Computed values

crystal & case & theory & remark & result \\
\hline
bare amorphous Al2O3 & etch step *OH + *OH → *O + H2O(g) (H2O forming from OH and a neighbouring OH; once the site has reacted with 2 HCl), at a site with one O that starts bonded to H at 0.97, Al at 1.85, Al at 1.88 and Al at 2.40 Å, whose 0.97 Å bond breaks, 1.11 nm² cell & HSE06-D3(BJ)//r²SCAN+rVV10 & one patch of a glass that a learned potential made & computed thin-slab energy gap at the reaction saddle point, taking surface states into account 5.53 eV; computed electronic gap of the thin product slab (surface states included, no gas-phase products present) 5.42 eV; highest occupied energy level of the slab relative to vacuum after the reaction step and removal of any gaseous product -8.55 eV; E$_{LUMO}$ of the reacted slab (E$_{vac}$ = 0, any gas product removed) -3.14 eV \\
α-cristobalite SiO2(101) with 4.9 single silanols per nm² & reaction O-GaMe2* + tBuOH → O-GaMe(OtBu)* + CH4 (co-reactant's ligand exchange; following O-H* + GaMe3 → O-GaMe2* + CH4; the grafted Ga is bonded to one O and one OH of the surface), 1.63 nm² cell & HSE06-D3(BJ)//r²SCAN+rVV10 & - & computed thin-slab E$_g$ including surface states prior to reaction 6.05 eV; pre-reaction HOMO level of the slab relative to E$_{vac}$ -7.37 eV; pre-reaction slab LUMO (vs. vacuum) -1.32 eV; computed E$_{LUMO}$ − E$_{HOMO}$ of the thin slab in the TS configuration (surface states counted) 6.74 eV; computed final-state band gap E$_g$ of the thin slab (with surface states, without any gas-phase product) 6.92 eV; highest occupied level of the slab relative to the vacuum level after the reaction and removal of any gaseous product -7.93 eV \\
amorphous Si2N2O with 1.7 NH2, 3.4 OH and 3.4 NH per nm² & etch step (*N)(*O)2Si(NH2) + HF(g) + H2O(g) → (*O)2SiF(NH2) + *NH + H2O(g) (HF breaking the Si-N back bond, with H2O as the proton's relay), at the Si that starts bonded to O at 1.63, O at 1.64, N at 1.71 and N at 1.72 Å, whose 1.72 Å bond breaks, 1.18 nm² cell & r²SCAN+rVV10 & one patch of a glass that a learned potential made; one site of one small amorphous model; the surface is metastable, as it has a lower form & computed E$_g$ of the thin slab before reaction, surface states included 4.44 eV \\
amorphous Si$_3$N$_4$ surface with 4.3 F/nm² and 4.3 NH/nm² & etch step F2(g) → F (on a further H) + F (on a further N), with the surface's N-H parted, which frees HF (the first reaction of F2 near the Si-N back bond of (*N)3SiF), near the site: one N that starts bonded to Si at 1.74, Si at 1.77 and Si at 1.79 Å, 1.16 nm² cell & HSE06-D3(BJ)//r²SCAN+rVV10 & one patch of a glass that a learned potential made; one site of one small amorphous model; the surface is metastable, as it has a lower form & computed E$_g$ of the thin slab before reaction, surface states included 4.97 eV; E$_{HOMO}$ (slab, before reaction, vs. vacuum) -6.93 eV; E$_{LUMO}$ (slab, before reaction, vs. vacuum) -1.96 eV \\
TiO$_2$(101) (anatase), bare & reaction MeOH → OMe* + H* (dissociative adsorption), 1.16 nm² cell & HSE06-D3(BJ)//r²SCAN+rVV10 & - & computed thin-slab E$_g$ including surface states prior to reaction 4.04 eV; pre-reaction HOMO level of the slab relative to E$_{vac}$ -8.58 eV; pre-reaction slab LUMO (vs. vacuum) -4.55 eV; computed E$_{LUMO}$ − E$_{HOMO}$ of the thin slab in the TS configuration (surface states counted) 3.62 eV; computed thin-slab band gap including surface states with the products adsorbed 3.75 eV \\
H-covered AlN(0001)-2×2 with N adatoms & neutral Sb atom on N's site, 1.00 nm² cell & HSE06-D3(BJ)//r²SCAN+rVV10 & includes a rearrangement of the surface; its k-points omit Γ, so the gap may be too wide & computed gap of the thin slab with its surface states (with Sb in an adatom's place) 3.70 eV; highest occupied level of the slab (with Sb in an adatom's place, relative to vacuum) -5.80 eV; lowest unoccupied level of the slab (with Sb in an adatom's place, relative to vacuum) -2.10 eV; computed band gap of the slab model including surface states for Sb located in the second atomic layer 2.98 eV; E$_{HOMO}$ − E$_{vac}$ of the slab with Sb in the second atomic layer -5.80 eV; lowest empty level of the slab with Sb in the second atomic layer, with respect to the vacuum level -2.82 eV \\
hydroxylated MgO(111), with 13.1 bridging OH per nm² & etch step *Mg + *OH + HI(g) → *Mg-I + H2O(g) (HI turning OH into H2O), 0.91 nm² cell & HSE06-D3(BJ)//r²SCAN+rVV10 & - & computed E$_g$ of the thin slab before reaction, surface states included 3.84 eV; E$_{HOMO}$ (slab, before reaction, vs. vacuum) -4.51 eV; E$_{LUMO}$ (slab, before reaction, vs. vacuum) -0.67 eV; computed electronic gap of the thin product slab (surface states included, no gas-phase products present) 3.41 eV; highest occupied energy level of the slab relative to vacuum after the reaction step and removal of any gaseous product -6.18 eV; E$_{LUMO}$ of the reacted slab (E$_{vac}$ = 0, any gas product removed) -2.77 eV \\
(110)-oriented germanium in which every top surface atom carries one H atom & etch step F2(g) → 2 F (together on the site's own Ge), with the surface's Ge-Ge (the named bond) and Ge-F parted, and Ge-F formed (the first reaction of F2 near the Ge-Ge back bond of (*Ge)(*GeH)2GeF), 1.36 nm² cell & HSE06-D3(BJ)//r²SCAN+rVV10 & its k-points omit Γ, so the gap may be too wide & computed E$_g$ of the thin slab before reaction, surface states included 2.48 eV; E$_{HOMO}$ (slab, before reaction, vs. vacuum) -5.36 eV; E$_{LUMO}$ (slab, before reaction, vs. vacuum) -2.88 eV; computed band gap of the thin slab with adsorbed products, including surface states 2.45 eV \\
pristine (110) facet of rutile-phase GeO$_2$ & etch step CH3Cl(g) → CH3 (on 1 O) + Cl (on 1 Ge) (CH3Cl breaking its C-Cl bond), 1.07 nm² cell & r²SCAN+rVV10 & sensitive to the slab's thickness & computed E$_g$ of the thin slab before reaction, surface states included 2.26 eV; computed thin-slab energy gap at the reaction saddle point, taking surface states into account 2.16 eV; computed band gap of the thin slab with adsorbed products, including surface states 2.24 eV \\
bare β-Ga2O3(010) & etch step CHF3(g) → CF2 (near the surface, with no covalent bond to it) + F (on 2 Ga) + H (on 1 O) (CHF3 breaking its C-F bond), 1.37 nm² cell & HSE06-D3(BJ)//r²SCAN+rVV10 & the surface is metastable, as it has a lower form & computed E$_g$ of the thin slab before reaction, surface states included 3.06 eV; E$_{HOMO}$ (slab, before reaction, vs. vacuum) -7.21 eV; E$_{LUMO}$ (slab, before reaction, vs. vacuum) -4.16 eV; computed band gap of the thin slab with adsorbed products, including surface states 3.04 eV \\
Si(110), with one H on each top Si atom & etch step (*Si)(*SiH)SiBr2 + Br2(g) → (*Si)SiBr3 + *SiHBr (Br2 breaking the Si-Si chain bond; once the site has reacted with 1 HBr), 1.25 nm² cell & HSE06-D3(BJ)//r²SCAN+rVV10 & a ligand bridges two atoms, which the equation doesn't show; its k-points omit Γ, so the gap may be too wide & computed electronic gap of the thin product slab (surface states included, no gas-phase products present) 1.77 eV; highest occupied energy level of the slab relative to vacuum after the reaction step and removal of any gaseous product -5.91 eV; E$_{LUMO}$ of the reacted slab (E$_{vac}$ = 0, any gas product removed) -4.14 eV \\
unpassivated Cu$_2$O(111) surface & etch step HBr(g) → Br (on 1 Cu) + H (on 1 O), with the surface's Cu-Cu formed, and Cu-Cu parted (HBr splitting its H-Br bond, starting over Cu and O), 1.24 nm² cell & r²SCAN+rVV10 & the surface is metastable, as it has a lower form & computed E$_g$ of the thin slab before reaction, surface states included 0.88 eV; computed band gap of the thin slab with adsorbed products, including surface states 0.85 eV \\
(100) surface of Si$_{0.5}$Ge$_{0.5}$ in the 2×1 reconstruction with one Cl at each end of every dimer & etch step (*Ge)(*Si)GeCl2 + HCl(g) → (*Ge)GeCl3 + *SiH (HCl breaking the Ge-Si back bond; once the site has reacted with 1 HCl), at the Ge that starts bonded to Cl at 2.17, Cl at 2.18, Si at 2.41 and Ge at 2.45 Å, whose 2.41 Å bond breaks, 1.22 nm² cell & HSE06-D3(BJ)//r²SCAN+rVV10 & includes the strain of a crowded layer; its k-points omit Γ, so the gap may be too wide; one random arrangement of the alloy & computed E$_g$ of the thin slab before reaction, surface states included 1.94 eV; E$_{HOMO}$ (slab, before reaction, vs. vacuum) -6.60 eV; E$_{LUMO}$ (slab, before reaction, vs. vacuum) -4.67 eV; computed thin-slab energy gap at the reaction saddle point, taking surface states into account 1.13 eV; computed band gap of the thin slab with adsorbed products, including surface states 2.08 eV \\
hydroxylated (0001) surface of wurtzite ZnO, with bridging OH at 5.6 nm⁻² & etch step *Zn + *OH + HF(g) + H2O(g) → *Zn-F + H2O(g) + H2O(g) (HF turning OH into H2O, with H2O as the proton's relay), 1.08 nm² cell & r²SCAN+rVV10 & the polar slab has an unscreened field & computed E$_g$ of the thin slab before reaction, surface states included 1.53 eV \\
hydrogen-terminated 4H-SiC(11$\bar{2}$0) surface & reaction NH3(g) + H* → NH2* + H2(g) (exchange with a surface group; the two bonds swap partners) at a surface Si atom, 1.07 nm² cell & HSE06-D3(BJ)//r²SCAN+rVV10 & its k-points omit Γ, so the gap may be too wide & computed thin-slab E$_g$ including surface states prior to reaction 4.53 eV; pre-reaction HOMO level of the slab relative to E$_{vac}$ -5.99 eV; pre-reaction slab LUMO (vs. vacuum) -1.46 eV; computed E$_{LUMO}$ − E$_{HOMO}$ of the thin slab in the TS configuration (surface states counted) 4.43 eV; computed final-state band gap E$_g$ of the thin slab (with surface states, without any gas-phase product) 4.52 eV; highest occupied level of the slab relative to the vacuum level after the reaction and removal of any gaseous product -5.74 eV \\
(10$\bar{1}$0) face of GaN with all outermost Ga singly NH$_2$-terminated and all outermost N singly H-terminated & reaction N-H* + AlMe3 → N-AlMe2* + CH4 (first ligand exchange), 0.99 nm² cell & HSE06-D3(BJ)//r²SCAN+rVV10 & - & computed thin-slab E$_g$ including surface states prior to reaction 3.57 eV; pre-reaction HOMO level of the slab relative to E$_{vac}$ -5.72 eV; pre-reaction slab LUMO (vs. vacuum) -2.15 eV; computed final-state band gap E$_g$ of the thin slab (with surface states, without any gas-phase product) 3.23 eV; highest occupied level of the slab relative to the vacuum level after the reaction and removal of any gaseous product -6.16 eV; E$_{LUMO}$ − E$_{vac}$ of the slab after reaction, with any gaseous byproduct removed -2.93 eV \\